Simulation summary

1. LuScRuPt [F4̄3m], pair: Pt Ru: a learned potential, in random cells that it relaxed and DFT didn't ordering energy by a learned potential, in cells that it relaxed and DFT didn't 4 meV per atom